At the r2SCAN level, ScAgGe in P-62m shows a mass density of 6.79 g/cm^3, a decomposition energy ΔE<sub>d</sub> (compound minus competing phases) of -5 meV atom⁻¹, an atomization energy per atom of 4.19 eV per atom and a DOS at E<sub>F</sub> of 0.15 per eV per atom.
In experiments on AgGaSe2 (I-42d), the cohesive energy is 3.651 eV per atom (mass spectrometry). In experiments on AgGaSe2 (chalcopyrite, I-42d), the density is 5.84 g/cm³ (X-ray). According to r²SCAN+rVV10, AgGaSe<sub>2</sub> (AGSe) in P-4m2 has a mass density of 5.70 g/cm^3, a decomposition energy ΔE<sub>d</sub> (compound minus competing phases) of 35 meV atom⁻¹ and an atomization energy per atom of 3.38 eV per atom.
At the r2SCAN level, LiAgF<sub>4</sub> in I-4 shows a mass density of 3.74 g/cm^3, a decomposition energy ΔE<sub>d</sub> (compound minus competing phases) of 71 meV atom⁻¹ and an atomization energy per atom of 3.14 eV per atom.
At the rev-vdW-DF2 level, BaPb<sub>2</sub>O<sub>3</sub> in Cm shows a mass density of 8.47 g/cm^3 and a decomposition energy ΔE<sub>d</sub> (compound minus competing phases) of 87 meV atom⁻¹.
At the r2SCAN level, BaNb<sub>3</sub>O<sub>6</sub> in P4/mmm shows a mass density of 6.19 g/cm^3, a decomposition energy ΔE<sub>d</sub> (compound minus competing phases) of 59 meV atom⁻¹, an atomization energy per atom of 6.66 eV per atom and a DOS at E<sub>F</sub> of 0.16 per eV per atom.
At the r²SCAN+U level, Rb2MgMnF6 in P4/mmm shows a mass density of 4.23 g/cm^3 and a decomposition energy ΔE<sub>d</sub> (compound minus competing phases) of 2 meV atom⁻¹.
According to r2SCAN, Al<sub>2</sub>B<sub>3</sub>O<sub>6</sub>N in R3m has a mass density of 3.22 g/cm^3, a decomposition energy ΔE<sub>d</sub> (compound minus competing phases) of 175 meV atom⁻¹ and an atomization energy per atom of 6.50 eV per atom.
According to r2SCAN, Zn2TaN3 in Cmc21 has a mass density of 7.78 g/cm^3, a decomposition energy ΔE<sub>d</sub> (compound minus competing phases) of -107 meV atom⁻¹ and an atomization energy per atom of 4.90 eV per atom.
According to r2SCAN, ScRh<sub>6</sub>P<sub>4</sub> in P-6 has a mass density of 8.48 g/cm^3, a decomposition energy ΔE<sub>d</sub> (compound minus competing phases) of 46 meV atom⁻¹, an atomization energy per atom of 5.52 eV per atom and a DOS at E<sub>F</sub> of 0.39 per eV per atom.
In the lab, BCl3 (hexagonal, P63) shows a density of 1.8 g/cm³ (calculated from crystal structure). According to r²SCAN+rVV10, BCl<sub>3</sub> (trichloroborane) in P6<sub>3</sub>/m (non-spin-polarized) has a mass density of 1.96 g/cm^3 and an atomization energy per atom of 3.73 eV per atom.
Experiment gives Tl3PS4 (K3PS4 type, Pnma) a density of 6.04 g/cm³ (X-ray density, X-ray diffraction). According to r2SCAN, Tl<sub>3</sub>PS<sub>4</sub> (thallium tetrathiophosphate) in P-1 has a mass density of 5.90 g/cm^3, a decomposition energy ΔE<sub>d</sub> (compound minus competing phases) of 17 meV atom⁻¹ and an atomization energy per atom of 3.19 eV per atom.
At the r2SCAN level, W4ReAlC6 in R-3m (no spin) shows a mass density of 13.94 g/cm^3, an atomization energy per atom of 7.42 eV per atom and a DOS at E<sub>F</sub> of 0.317 per eV per atom.